At the r2SCAN level, FeCuSr2O3S (P4/nmm) shows a V/N of 14.8 Å3/atom.